DFT results

LAK gives a neutral Na vacancy in Fr2NaAsBr6 (Fm-3m) (40-atom cell, from the pure elements) (remark: doubtful: it includes the strain energy of another functional's geometry) a formation energy of 3.9 eV. r²SCAN predicts that a neutral N vacancy (site 4 of 4) in Y3Sc5N8 (P2/m) (supercell size: 32 atoms, reference: pure elements) has a formation energy of 3.8 eV. PET-OMat-S (machine-learned potential) gives a neutral Ni vacancy (11-fold site) in Ni5GeSi (P4/mmm) (supercell size: 28 atoms, reference: pure elements) a formation energy of 1.2 eV. HSE06 gives neutral interstitial Li in La2NiGeO6 (C2/m) (supercell size: 30 atoms, reference: pure elements) (remark: not the ground state; doubtful: it includes the strain energy of another functional's geometry) a formation energy of 3.3 eV. MS-B86bl predicts that neutral interstitial N in Ba3Ge2Te6 (I4/mmm) (supercell size: 33 atoms, reference: pure elements) (remark: doubtful: it includes the strain energy of another functional's geometry) has a formation energy of 2.0 eV. SevenNet-0 (machine-learned potential) gives a neutral Sb-on-Sr antisite in Sr4Sb3 (I-43d) (in the strontium-rich limit, using a cell of 28 atoms) a formation energy of 4.1 eV. HSE06 predicts that a neutral Cd-on-Zn antisite (site 3 of 3) in Cd3Hg2Zn3S8 (P3m1) (supercell size: 48 atoms, reference: pure elements) has a formation energy of 0.2 eV. SCAN+rVV10 gives a neutral Al vacancy (site 1 of 2) in Ti2TaRu6Al3 (P-3m1) (supercell size: 36 atoms, reference: pure elements) (remark: doubtful: it includes the strain energy of another functional's geometry) a formation energy of 5.9 eV.